Calculated properties

Compound; Space group; Case; Theory; Remark; Magnetic moment per atom [μB/atom]
SrCaMn₈As₄; #10; -; HSE12; doubtful: the result may owe much to the strain of another method's geometry; 2.37
D019 MoCo₃; -; +1% equibiaxial strain in (0001); PBEsol+SOC; -; 0.20
C₈H₂₄Cl₂CuN₄O₈; #2; -; DFT-PBEsol; -; 0.02
Mn3FeCo2Ni6; Pmm2; -; DFT-r2SCAN; doubtful: the cell isn't fully relaxed; 1.81
Fe₂Ru₉Cu; #123; -; SCAN; doubtful; 0.06
ZnMn₂TiO₆; #146; -1.5% equibiaxial strain in (0001); revPBE0; -; 0.20
Nb₂Cu₃Al; #194; -; vdW-DF2; -; 0.00
Fe₅Pt₃; #119; -; DFT-r2SCAN; -; 2.01
CoIr₅Si₃; #119; -; DFT-HSE06; doubtful; 0.20
Ru2CoAl2; I4/mmm; -; r2SCAN+rVV10; -; 0.63
La2FeIr4Ge3; P-4m2; -; DFT-r2SCAN; not the ground state; 0.28
FeCo2PtN; P4/mmm; +2% biaxial strain in the (001) plane, other dimensions held; DFT-HSE06; -; 1.43
Nb₃TaCo₄; #123; -; WC; -; 0.83
Fe₂InSi; #123; -; r2SCAN+SOC; -; 0.82
C14H8CuN6O2; P-1; at 3 GPa; DFT-r2SCAN; -; 0.03
Co₅Ni₇; #12; -; DFT-r2SCAN; -; 1.16